With transition-state theory on optB88-vdW//r2SCAN+rVV10, we obtain for the reaction O-H* + Ru(EtCp)2 → O-Ru(EtCp)* + EtCpH (Ru(EtCp)2 = bis(ethylcyclopentadienyl)ruthenium) on methylated amorphous SiO2 with 2.8 Si-CH3/nm² and 1.4 OH/nm² (model of SiOCH) (1.45 nm² supercell, gas pressure 10 Pa) (remark: r2SCAN+rVV10 missed its lab check on sticking probabilities; a higher saddle may lie on the way; one patch of a glass that a learned potential made; the product can fall back, so it assumes a further step that takes 1 s; the slab may have a lower form) a log10 of the site-normalized net reaction rate in s⁻¹ at 150 °C, with competing channels neglected of -13.9, a log10 of the site-normalized net reaction rate in s⁻¹ at 250 °C, with competing channels neglected of -10.6, a log10 of the site-normalized net reaction rate in s⁻¹ at 350 °C, with competing channels neglected of -8.3 and a log10 of the site-normalized net reaction rate in s⁻¹ at 450 °C, with competing channels neglected of -6.8.
With transition-state theory on optB88-vdW//r2SCAN+rVV10, we obtain for the reaction Mo(CO)6 → Mo(CO)5* + CO at a full inhibitor layer of pivalic acid (bound by tBuCOOH + OH* → C5H9O2* + H2O; 3.6 per nm²) on amorphous Al2O3 with 7.2 OH per nm² (1.11 nm² cell, gas at 10 Pa) (remark: not checked against measurements; from a constrained structure, not a true saddle; one patch of a glass that a learned potential made; the final products' energy is unknown; the slab has a lower form; with estimated vibrations) a log10 of the site-normalized net reaction rate in s⁻¹ at 150 °C, with competing channels neglected of -67.3, a log10 of the site-normalized net reaction rate in s⁻¹ at 250 °C, with competing channels neglected of -54.5 and a log10 of the site-normalized net reaction rate in s⁻¹ at 350 °C, with competing channels neglected of -45.8.
Calculations on the reaction RuO4 → RuO3* + O* at a full inhibitor layer of ethanethiol (bound by EtSH → C2H5S* + ½ H2; 5.0 per nm²) on clean TiN(100) surface (1.78 nm² supercell, gas pressure 10 Pa) with transition-state theory on rev-vdW-DF2//r2SCAN+rVV10 (remark: not checked against measurements; from a constrained structure, not a true saddle; other bonds change too; the adsorbed precursor is ionized, so this holds only at about one per cell; the inhibitors move aside, over an unknown barrier; with estimated vibrations) yield a log10 of the site-normalized net reaction rate in s⁻¹ at 150 °C, with competing channels neglected of 4.3, a log10 of the site-normalized net reaction rate in s⁻¹ at 250 °C, with competing channels neglected of 4.3 and a log10 of the site-normalized net reaction rate in s⁻¹ at 350 °C, with competing channels neglected of 4.2.
With transition-state theory on HSE06-D3(BJ)//r2SCAN+rVV10, we obtain for the reaction O-H* + HfCp(OMe)3 → O-Hf(C5H5)(OMe)2* + MeOH (HfCp(OMe)3 = (cyclopentadienyl)trimethoxohafnium) on β-Si3N4(0001) with 6.0 OH and 6.0 NH per nm² (1.50 nm² cell, gas at 10 Pa) (remark: r2SCAN+rVV10 missed its lab check on sticking probabilities; the slab has a lower form) a log10 of the site-normalized net reaction rate in s⁻¹ at 150 °C, with competing channels neglected of 4.1, a log10 of the site-normalized net reaction rate in s⁻¹ at 250 °C, with competing channels neglected of 3.8, a log10 of the site-normalized net reaction rate in s⁻¹ at 350 °C, with competing channels neglected of 2.7 and a log10 of the site-normalized net reaction rate in s⁻¹ at 450 °C, with competing channels neglected of 1.7.